Simulation summary

* InGaZnO₄ (amorphous), O atom (bonded to 1 In and 1 Ga; 3.37 Å from the defect) at interstitial H (charge -1; as H on metal; nearest metals Zn at 1.7 Å, Zn at 1.7 Å, Ga at 2.8 Å, Zn at 3.4 Å and Ga at 3.5 Å): DFT-r2SCAN (remark: such values missed their lab check; a learned potential made the glass; usually not the lowest form at this charge; includes a lasting rearrangement of the glass) ¹⁷O C_Q -5.67 MHz, quadrupole asymmetry parameter η 0.53